DFT results

Formula, Symmetry, System, Functional, Result
TiSnTaS6, "P3m1, no. 156", keeping the TiSnTaSe6 lattice, r²SCAN, density of states within about 0.2 eV of the Fermi level 0.392 states/eV per atom
InNbS3, P21/m, on the lattice of AuNbS3, r2SCAN+rVV10, density of states within about 0.2 eV of the Fermi level 0.305 states/eV per atom
CuCoRhF6, "P312, no. 149", -, PBEsol, largest spin moment on one atom 2.576 μB; median energy of the optical transitions 1.044 eV
Ti2Fe2Ir2SnAl, "P-4m2, no. 115", uniaxial strain ∥ [110]: -3%, HSE06, computed band gap 0.00 eV